DFT results

At the DD-RSH-CAM level, C at an interstitial site in CuAu-ordered GaAlAs2 (No. 115) (an ordered alloy) shows a nearest-neighbor C-As distance (charge state +1) of 1.79 angstrom, a nearest-neighbor C-As distance (charge state 0) of 1.85 angstrom, a nearest-neighbor C-As distance (charge state -1) of 1.95 angstrom and a nearest-neighbor C-Ga distance (charge state -2) of 1.95 angstrom.
At the HSE06 hybrid DFT level, C at an interstitial site in zinc-blende InAs (No. 216) (remark: this charge state isn't settled) shows a nearest-neighbor C-As distance (charge state +1) of 1.89 angstrom.